DFT results

Formula & Case & Theory & Remark & Result \\
\hline
an O vacancy holding two H in amorphous Ga-Zn oxide (Ga:Zn = 1:1) & Fermi level at the conduction band minimum, against ½O2 and ½H2 & HSE06 (relaxed in HSE06) & a learned potential made the glass; not checked against measurements & standard deviation over sites of the formation energy (charge +2) 0.55 eV; standard deviation over sites of the formation energy (charge 0) 0.38 eV \\
interstitial O in amorphous In-Zn-O with an In/Zn atomic ratio of 1/2 & EF − E_CBM = 0, Δμ = 0 with respect to ½O2 & HSE06 & a learned potential made the glass; not checked against measurements, and a related check on crystals missed & standard deviation over sites of the formation energy (charge 0) 0.20 eV; standard deviation over sites of the formation energy (charge -2) 0.44 eV \\
interstitial H in amorphous Ga-Zn-O with an Ga/Zn atomic ratio of 1/2 & EF − E_CBM = 0, Δμ = 0 with respect to ½H2 & HSE06 (relaxed in HSE06) & a learned potential made the glass; not checked against measurements; some of its traps are shallow in r2SCAN, and may ionise in a larger cell & standard deviation over sites of the formation energy (charge -1) 0.25 eV \\
interstitial H in amorphous In-Ga-Zn oxide (In:Ga:Zn = 1:3:2) & Fermi level at the conduction band minimum, against ½H2 & r2SCAN & a learned potential made the glass; not checked against measurements & standard deviation over sites of the formation energy (charge +1) 0.21 eV; standard deviation over sites of the formation energy (charge -1, counting only the hydride at -1) 0.20 eV \\
F on O's site in amorphous In-Ga-Zn oxide (In:Ga:Zn = 5:1:6) & Fermi level at the conduction band minimum, against ½F2 and ½O2 & DD-PBE0 & a learned potential made the glass; not checked against measurements; some sites trap no further electrons; some of its traps are shallow in r2SCAN, and may ionise in a larger cell & standard deviation over sites of the formation energy (charge -1) 0.59 eV \\
N on O's site in amorphous Ga-Zn oxide (Ga:Zn = 1:5) & Fermi level at the conduction band minimum, against ½N2 and ½O2 & DD-PBE0 & a learned potential made the glass; not checked against measurements, and a related check on crystals missed & standard deviation over sites of the formation energy (charge +1) 0.60 eV; standard deviation over sites of the formation energy (charge -1) 0.29 eV \\
oxygen vacancy, low-density amorphous InGaZnO4, 4.75 g/cc & EF − E_CBM = 0, Δμ = 0 with respect to ½O2 & HSE06 & a learned potential made the glass; not checked against measurements & standard deviation over sites of the formation energy (charge +2) 0.66 eV; standard deviation over sites of the formation energy (charge 0) 0.50 eV \\
oxygen vacancy (V_O) in amorphous indium gallium zinc oxide with In:Ga:Zn = 10:1:1 & EF − E_CBM = 0, Δμ = 0 with respect to ½O2 & HISS & a learned potential made the glass; not checked against measurements; some of its traps are shallow in r2SCAN, and may ionise in a larger cell & standard deviation over sites of the formation energy (charge 0) 0.49 eV \\
single hydrogen atom at an oxygen vacancy site in amorphous In-Ga-Zn oxide, cation ratio In:Ga:Zn = 1:4:1 & EF at the CBM, chemical potentials referenced to ½O2 and ½H2 & r2SCAN & a learned potential made the glass; not checked against measurements; some of its traps are shallow in r2SCAN, and may ionise in a larger cell & standard deviation over sites of the formation energy (charge -1) 0.41 eV \\
oxygen vacancy (V_O) in amorphous indium gallium zinc oxide with In:Ga:Zn = 1:1:4 & EF − E_CBM = 0, Δμ = 0 with respect to ½O2 & HSE06 (relaxed in HSE06) & a learned potential made the glass; not checked against measurements; some of its traps are shallow in r2SCAN, and may ionise in a larger cell & standard deviation over sites of the formation energy (charge 0) 0.35 eV \\
F on O's site in amorphous In-Ga-Zn oxide (In:Ga:Zn = 1:3:6) & Fermi level at the conduction band minimum, against ½F2 and ½O2 & HISS & a learned potential made the glass; not checked against measurements; some of its traps are shallow in r2SCAN, and may ionise in a larger cell & standard deviation over sites of the formation energy (charge -1) 0.45 eV \\
amorphous Ga2O3 containing an H_i defect & EF − E_CBM = 0, Δμ = 0 with respect to ½H2 & HSE06 & a learned potential made the glass; not checked against measurements & standard deviation over sites of the formation energy (charge +1) 0.19 eV; standard deviation over sites of the formation energy (charge -1) 0.35 eV; standard deviation over sites of the formation energy (charge -1, counting only the hydride at -1) 0.37 eV \\